L12 FePt3 in Pm-3m | r2SCAN+rVV10 | lattice constant a: 3.870 Å; vs experiment: a = 3.88 Å (L1_2)
K2Mg(CO3)2 in R-3m | LDA | calculated least direct gap: 4.00 eV